Calculated properties

| formula | space group | method | energy of formation [eV/atom] |
|---|---|---|---|
| As4PtSi2 | P-3, trigonal | r2SCAN+rVV10 | -0.29 |
| GeO6RuTi | C222_1, orthorhombic | DFT-r2SCAN | -1.90 |
| Li4O | R-3m, rhombohedral | DFT-r2SCAN | -1.03 |
| Fe4MgO8Zn | R3m, rhombohedral | r2SCAN+U | -1.90 |
| OSe4SnSr3 | Immm, orthorhombic | DFT-r2SCAN | -1.84 |
| AsFeInO5Th2 | P2_1/m, monoclinic | DFT-r2SCAN | -2.79 |
| AlBaO4 | P-1, triclinic | DFT-r2SCAN | -2.42 |
| CaMgRe2O6 | Pmc21 | DFT-HSE06 | -2.00 |
| AlBO5V | P2_1/c, monoclinic | r2SCAN+U | -2.78 |
| LaNbSe5V2 | P1, triclinic | r2SCAN+rVV10 | -1.33 |
| CO7Ta2 | I4/mcm, tetragonal | r2SCAN+rVV10 | -2.44 |
| Be2Se3Zn | Cc, monoclinic | r2SCAN+rVV10 | -0.89 |